Simulation summary

Crystal & Symmetry & System & Functional & Moles of N atoms taken up per mole of host formula units \\
\hline
Mn2Si3V3 & No. 193 & element: N & the filling of voids (the only filling that fitted) & 1 \\